Computed values

* HfO2:Sc (Pca2₁, 6.25% cation-site substitution, 1.56% of O sites vacant for charge balance), epitaxial constraint: polar phase (001), biaxial strain +2%, orientation of lowest energy for this phase, 1 SQS, Hf30Sc2O63: r2SCAN+rVV10 mean Bader charge on Sc atoms 2.12 e, mean Bader charge on Hf atoms 2.73 e, mean Bader charge on O atoms -1.37 e
* Sc/Mo-codoped Hf0.5Zr0.5O2 in the antipolar Pbca phase, 12.5 cation% Sc and 6.25 cation% Mo, stress-free, Hf13Zr13Sc4Mo2O64 SQS supercell, one configuration: r2SCAN+rVV10 mean Bader charge on Sc atoms 2.14 e, mean Bader charge on Hf atoms 2.73 e, mean Bader charge on Zr atoms 2.69 e, mean Bader charge on Mo atoms 2.84 e, mean Bader charge on O atoms -1.32 e